Q: What does DFT-HSE06 give for missing N atom near the interface of a SiO₂ film on GaN(11̄00) (GaN side of interface 1, depth 3.3 Å, 4 Ga first neighbours) (remark: one site in one model; this method missed its lab check)?
A: The mass-weighted displacement ΔQ between charge states +3 and +1 is 7.9 amu^½ Å.

Task: estimate the HSE06 ΔSCF on r2SCAN geometries result for the Al_Hf–Sr_Hf complex in monoclinic HfO₂ [P2₁/c, #14] (charge -3, atom: O with 1 Al at 1.80 Å, 1 Hf at 2.01 Å and 1 Sr at 2.37 Å, 1.8 Å from the defect) (remark: such values missed their lab check).
Answer: O 1s binding energy shift with respect to the corresponding site in the pristine bulk -1.53 eV and O 1s core-level shift with respect to the site-averaged pristine bulk value -1.79 eV

Q: What does DFT-r2SCAN give for a CuInP2S6-type monolayer of CuInP2Se6 (at -1% biaxial strain, uniform polarization reversal at fixed lattice) (remark: not checked against measurements)?
A: The ferroelectric reversal barrier is 134.12 meV per 10-atom cell.

Task: estimate the RPBE//r2SCAN+rVV10 result for the removal of one surface atom as GaBr3(g) on surface formed by adsorbing HBr on bare GaAs(110) at an areal density of 6.7 nm⁻² (1.35 nm^2 surface supercell) (remark: not checked against measurements; a rebuilt layer, which a real surface needn't reach; an upper bound).
Answer: removal energy at the easiest site found, with any ligands taken from the surface 0.34 eV

Task: estimate the RPBE on rescaled r2SCAN geometries result for a suspended (001)-oriented film, 1.42 nm in thickness, of Os₂Al₃ [I4/mmm, #139] ([010] transport at 300 K, 10 atomic layers, two Al-terminated surfaces with an as-cut outer Al–Os interlayer distance of 1.26 Å) (remark: not checked against measurements).
Answer: ballistic conductance per width G/W at -0.2 eV relative to the Fermi level 12.3 G₀/nm, ballistic conductance per width G/W at -0.1 eV relative to the Fermi level 10.3 G₀/nm, ballistic conductance per width G/W at +0.1 eV relative to the Fermi level 8.43 G₀/nm and ballistic conductance per width G/W at +0.2 eV relative to the Fermi level 7.89 G₀/nm

Q: What does DFT-r2SCAN give for an O atom (bonded to 2 Ga and 1 Zn at 1.82 to 2.08 Å) in amorphous In-Ga-Zn-O (In:Ga:Zn = 1:4:1) (defect-free, melt-quenched sample 7) (remark: such values missed their lab check; a learned potential made the glass)?
A: The NQCC C_Q for ¹⁷O is 4.69 MHz and the asymmetry parameter η of the electric field gradient tensor is 0.54.

Q: What does HSE06 (partly with r2SCAN force constants) + T-matrix and Boltzmann transport give for Be on Ga's site in ZnInGaO4 [R3m] (ordered model, charge +1, no free-carrier scattering, averaged over directions) (remark: the same calculation in r2SCAN missed its lab check on dopants that give free carriers; the defect's scattering is probably a little low; the real, disordered material conducts heat much less well)?
A: The defect concentration for a 10% reduction in lattice thermal conductivity at room temperature is 2.4e+19 cm⁻³ and the defect concentration for a 50% reduction in lattice thermal conductivity at room temperature is 5.9e+20 cm⁻³.

Task: estimate the RPBE result for TaC [Fm3̄m, #225] (under [111] uniaxial tensile stress) (remark: past the first instability in r2SCAN).
Answer: σ_true at 27.5% tensile strain 78.5 GPa, σ_true at 30% tensile strain 79.4 GPa, σ_true at 32.5% tensile strain 79.5 GPa, σ_true at 35% tensile strain 79.2 GPa, σ_true at 37.5% tensile strain 78.9 GPa and σ_true at 40% tensile strain 77.3 GPa